Calculated properties

HfFePtAl [F-43m], In substituting for Al, 1 in 8
functional: r2SCAN+rVV10
density of states within about 0.4 eV of the Fermi level: 0.563 states/eV per atom
spin polarisation near the Fermi level: 2.69 %
net spin moment of the cell: 8.285 μB
largest spin moment on one atom: 1.465 μB

Sn5Ge4Si3 [Cm], neutral V_Si center (next to 3 Ge and 1 Si), 36 atoms per supercell
functional: r²SCAN
density of states within about 0.4 eV of the Fermi level: 0.154 states/eV per atom

ZrTi2TaN4 [P2/m], Pb_Zr center, 1-in-4 replacement
functional: HSE
density of states within about 0.4 eV of the Fermi level: 0.320 states/eV per atom

TaFe2Sn [Fm-3m], neutral Sn_Ta center, 32 atoms per supercell
functional: MS1
remark: not the ground state; doubtful: the cells may be in different spin or electronic states, so their differences needn't come from the stated change
density of states within about 0.4 eV of the Fermi level: 0.727 states/eV per atom
spin polarisation near the Fermi level: -24.08 %
net spin moment of the cell: 21.22 μB
largest spin moment on one atom: 1.800 μB

Mg5RhAg [P4/mmm], Pd_Rh center, 1-in-4 replacement
functional: HSE
density of states within about 0.4 eV of the Fermi level: 0.358 states/eV per atom

2H-NbSe2, As_Se center, 1-in-16 replacement
functional: r²SCAN
remark: doubtful: the cells may differ in a second way, such as a distortion that only some of them made, so their differences needn't come from the stated change
density of states within about 0.4 eV of the Fermi level: 0.661 states/eV per atom

beta-W, Ag_W center (14-fold site), 12.5% Ag doping
functional: r²SCAN
density of states within about 0.4 eV of the Fermi level: 0.635 states/eV per atom

Fe3Pd4Co [I4/mmm]
functional: GGA-PBEsol
density of states within about 0.4 eV of the Fermi level: 0.797 states/eV per atom
spin polarisation near the Fermi level: -59.71 %
largest spin moment on one atom: 3.053 μB

Co2AuSi4 [R-3m], Ga_Si center (10-fold site), 1-in-16 replacement
functional: HSE
density of states within about 0.4 eV of the Fermi level: 0.275 states/eV per atom

ScCoCuIn [F-43m], neutral Co-on-Sc antisite, 32-atom cell
functional: r²SCAN
density of states within about 0.4 eV of the Fermi level: 0.413 states/eV per atom
spin polarisation near the Fermi level: -8.12 %
net spin moment of the cell: 15.61 μB
largest spin moment on one atom: 2.082 μB

Ca6Mg6Pd11AuGa12 [P31m]
functional: GGA-PBEsol
density of states within about 0.4 eV of the Fermi level: 0.412 states/eV per atom

Ti6Ga2N [P4/mmm], neutral B_i center, 36 atoms per supercell
functional: HSE
density of states within about 0.4 eV of the Fermi level: 0.631 states/eV per atom